DFT results

Calculations on Al3RhZr2(01-12) in R-3m, No. 166 with DFT (r2SCAN) yield a surface energy of 2.01 J/m². With DFT (r2SCAN), we obtain for Fe13Re3(101) in Amm2, No. 38 a surface energy of 2.93 J/m². With DFT (r2SCAN), we obtain for the (100) surface of Ti8Rh7Al15 in Imm2 a surface energy of 2.07 J/m². With DFT (r2SCAN), we obtain for Zn(IO3)2·H2O(100) in P2_1/c, No. 14 (remark: perhaps lowered by a distortion) a surface energy of 0.31 J/m². Experimentally, Zr (α (hcp), P63/mmc) has a mean surface energy of 1.9 J/m². Calculations on hexagonal close-packed Zr(20-23) with DFT (r2SCAN) yield a surface energy of 1.80 J/m². Calculations on Bi2Mg2Sr(10-11) in P-3m1, No. 164 with DFT (r2SCAN) yield a surface energy of 0.40 J/m². With DFT (r2SCAN), we obtain for Co23Zr6(100) in Fm-3m, No. 225 a surface energy of 2.35 J/m². Calculations on Sn4In2NiY2(151) in Cmmm, No. 65 (no spin) with DFT (r2SCAN) yield a surface energy of 0.92 J/m². With DFT (r2SCAN), we obtain for Ni4ZnO5(101) in C2/m, No. 12 a surface energy of 1.07 J/m². With r2SCAN+rVV10, we obtain for BiHg8(211) in I4/mmm, No. 139 a surface energy of 0.38 J/m². Calculations on the (112) surface of Ta2Ge in I4/mcm with DFT (r2SCAN) yield a surface energy of 1.99 J/m². With r2SCAN+rVV10, we obtain for the (131) surface of YCu2Sb2 in Cmcm (remark: perhaps lowered by a distortion) a surface energy of 0.98 J/m². Calculations on Mo2O11P2(100) in Pnma, No. 62 with r2SCAN+U yield a surface energy of 0.26 J/m². Calculations on the (100) surface of NdS2 in P21/c with r2SCAN+rVV10 yield a surface energy of 0.78 J/m². With DFT (r2SCAN), we obtain for the (110) surface of Sr2NbO4 in I4/mmm a surface energy of 0.98 J/m². Calculations on the (104) surface of AcRh2Sn2 in P4/nmm with DFT (r2SCAN) yield a surface energy of 1.19 J/m². With DFT (r2SCAN), we obtain for the (111) surface of LaAuO3 in Pbcm a surface energy of 0.93 J/m². Calculations on A15 GaMo3(110) with DFT (r2SCAN) yield a surface energy of 2.86 J/m². With DFT (r2SCAN), we obtain for NbTmBa2O6(100) in Fm-3m, No. 225 a surface energy of 1.14 J/m². Calculations on V2CuO6(01-1) in P-1, No. 2 with DFT (r2SCAN) yield a surface energy of 0.52 J/m². Calculations on orthorhombic BaI2(101) in Pnma, No. 62 with r2SCAN+rVV10 yield a surface energy of 0.34 J/m². Calculations on ZrSc8N6(2-1-16) in R-3, No. 148 with DFT (r2SCAN) yield a surface energy of 1.39 J/m². With DFT (r2SCAN), we obtain for AlCo4Mn3(100) in I4/mmm, No. 139 a surface energy of 2.38 J/m². Calculations on ZnSc2Si2(112) in C2/m, No. 12 with DFT (r2SCAN) yield a surface energy of 1.28 J/m². With DFT (r2SCAN), we obtain for Ho5SiS5(101) in C2/m, No. 12 a surface energy of 0.73 J/m². Calculations on the (100) surface of PbCd6O8 in Fm-3m with DFT (r2SCAN) yield a surface energy of 0.74 J/m². Calculations on Rh6ScP4(10-10) in P-6, No. 174 with DFT (r2SCAN) yield a surface energy of 1.57 J/m². With DFT (r2SCAN), we obtain for chalcopyrite MgGeP2(102) a surface energy of 0.84 J/m². With DFT (r2SCAN), we obtain for FeB-type TiSi(110) a surface energy of 1.91 J/m². With DFT (r2SCAN), we obtain for the (10-12) surface of TaCr2 in P63/mmc (no spin) a surface energy of 3.52 J/m². Calculations on RbPO2F2(211) in Pnma, No. 62 with DFT (PBEsol) yield a surface energy of 0.12 J/m². Calculations on Mg2BaSb2(10-12) in P-3m1, No. 164 with r2SCAN+rVV10 yield a surface energy of 0.68 J/m².